Calculated properties

Calculations on HF-adsorbed β-Si3N4(0001) (2.7 HF per nm², starting termination 6.0 F and 6.0 NH per nm²) (1.50 nm² supercell) with r²SCAN+rVV10 (remark: a rebuilt layer, which a real surface needn't reach) yield a ⟨q_Bader⟩ before modification, surface N sites taking up 1 added H of -2.42 e, a final-state mean Bader charge of surface nitrogen bonded to 1 added H of -2.07 e, a mean interatomic distance, prior to modification, along the N–Si back bonds that stay intact, for surface N binding 1 added H of 1.728 Å and a mean interatomic distance along intact N–Si back bonds in the modified surface, for surface N binding 1 added H of 1.689 Å.

Calculations on Zn0.67Mg0.33O, layered hexagonal, buckling suppressed by constraint, Ti dopant on 2.08% and compensating V_cation on 2.08% of cation sites (stress-free, Zn30Mg16TiO48 SQS supercell, one configuration) with r²SCAN+rVV10 yield an average Bader charge per Zn atom of 1.30 e, an average Bader charge per Mg atom of 1.74 e, an average Bader charge per Ti atom of 2.27 e and an average Bader charge per O atom of -1.44 e.

With RPBE ΔSCF on r²SCAN+rVV10 geometries, we obtain for a surface Al atom (bonded to 6 Ni and 3 Al, and to Cl of the adsorbate; 0.2 Å above the adsorbate-free surface's top heavy atom) beside reacted GaCl3 (split into Cl2Ga (on Al and Ni) and Cl (on Al and Ni)) on clean (110) surface of NiAl (coverage = 1.08/nm2) (remark: its lab check passed, but had no case like this; other products may be lower) an Al 2p3/2 CLS relative to the substrate component of 0.49 eV.

With CCSD(T)//ωB97X-D3(BJ), we obtain for dissociative electron ionisation of an isolated TiO(OH)2 molecule giving neutral Ti(OH)2, O⁺ and 2 outgoing electrons (remark: not checked against measurements; a large triples correction) a thermodynamic threshold (T = 0 K) of 20.56 eV.

Calculations on an interstitial Sr in OSG (SiCOH) (a quarter of bridging linkages CH2) (averaged over the lowest-energy site in each cell) with HSE06 on r²SCAN geometries (remark: not checked against measurements; the glass is a bond-switching model) yield a charge-state transition level (0/2+) referenced to the VBM of 3.96 eV.

With r²SCAN + Boltzmann transport with a constant mean free path, we obtain for PbCdLi2 [F-43m] (r2SCAN-relaxed structure) (remark: this method missed its lab check; the lattice has imaginary phonons at 295 K in one or more functionals; the bands' parts of the mean Hall coefficient nearly cancel, so unequal scattering could change even its sign) an apparent carrier density 1/(e·abs(⟨RH⟩)) at 295 K of 0.455 ×10²² cm⁻³ and a ratio of Hall mobility to mean free path (in nm) at 295 K of 2.64 cm2/V·s.

With PBEsol on r²SCAN geometries, we obtain for aluminum in place of an ruthenium atom in amorphous Ru72B28 (sample mean, one value per site) (remark: the same calculation in r2SCAN missed its lab check; a learned potential made the glass; some hops differ from the host atom's; sites were chosen for an easy hop of the host's atom) an Ea(vacancy hop) − Ea(Ru self-hop), from barrier difference minus vacancy binding of -0.64 eV.

Calculations on a surface Ga atom (bonded to 4 O, and to C of the adsorbate; 0.9 Å below the adsorbate-free surface's top heavy atom) beside intact adsorbed InCp on OH-terminated amorphous InGaZnO4 (6.9 OH nm⁻²) (coverage = 0.86/nm2) with r²SCAN ΔSCF on r²SCAN+rVV10 geometries (remark: its lab check passed, but had no case like this; one small patch, and a learned potential made the glass; the surface is metastable, as it has a lower form; partly dissociated, with a bond stretched by over 18%; its calibration, in a metal, may not carry over) yield a Ga 2p3/2 binding energy (referenced to the vacuum level of the adsorbate-free surface, calibrated to one measured line) of 1121.80 eV.